[r²SCAN] BaRh2GaSn (space group I4mm, #107): calculated band gap = 0.00 eV